DFT results

We ran LDA on a (100) slab of orthorhombic Pb$_3$SeTe$_2$ in No. 59 (t$_{film}$ = 8.9 Å) and found that its ionization potential (IP) is 4.8 eV.

When a (100) slab of tetragonal ordered Mg$_{0.4}$Cd$_{0.6}$Se$_{0.4}$Te$_{0.6}$ in No. 119 (t$_{film}$ = 6.7 Å) is calculated with HSE06, the ionization potential (IP) is 6.0 eV.

We ran r²SCAN+D3(BJ) on a 2D sheet of trigonal NbCoTe$_2$ in No. 156 (number of layers: 1) (remark: doubtful) and found that its ionization potential (IP) is 4.9 eV.

We ran PBEsol on a (100) slab of orthorhombic BaZnO$_2$ in No. 33 (t$_{film}$ = 15.8 Å) and found that its ionization potential (IP) is 2.7 eV.

We ran HSE06 on the (11-20) surface of Ge6SiC in R3m (7.6 Å film) and found that its ionization potential (IP) is 5.0 eV.

When a 2D sheet of ordered In$_{0.75}$Ga$_{0.25}$Se is calculated with r²SCAN (remark: doubtful), the ionization potential (IP) is 6.2 eV.

We ran LDA on a (110) slab of orthorhombic Li$_3$NbO$_4$ in No. 31 (t$_{film}$ = 8.5 Å) and found that its ionization potential (IP) is 6.7 eV.

When a 2D sheet of monoclinic SnPtSe$_4$ in No. 12 (thickness of 3 layers) is calculated with rev-vdW-DF2, the ionization potential (IP) is 5.5 eV.

When a (11-20) slab of rhombohedral CdSnCl$_6$ in No. 148 (t$_{film}$ = 9.4 Å) is calculated with optB86b-vdW, the ionization potential (IP) is 7.7 eV.

When a neutral vacancy on the Te sublattice (next to 3 In) in a sheet of InSbSeTe$_2$ (simulation box of 35 atoms) is calculated with PBEsol+D3 (remark: doubtful), the ionization potential (IP) is 4.5 eV.

When the (010) surface of IrSbP in P21/c (6.2 Å film) is calculated with TM, the ionization potential (IP) is 5.0 eV.

We ran r²SCAN on the (010) surface of SrBiO2Cl in P21/m (8.4 Å film) and found that its ionization potential (IP) is 5.7 eV.

When a sheet of GeP is calculated with PBEsol, the ionization potential (IP) is 5.8 eV.

We ran HSE06 on a (100) slab of orthorhombic Hf$_2$N$_2$Se in No. 71 (t$_{film}$ = 7.1 Å) and found that its ionization potential (IP) is 4.5 eV.

When a (001) slab of tetragonal GaP in No. 136 (t$_{film}$ = 7.7 Å) is calculated with LDA, the ionization potential (IP) is 5.7 eV. Experiment gives GaP (F-43m) an ionisation energy of 5.86 eV.

We ran SG4 on a (010) slab of orthorhombic Cu$_2$SiS$_3$ in No. 43 (t$_{film}$ = 5.5 Å) and found that its ionization potential (IP) is 5.2 eV.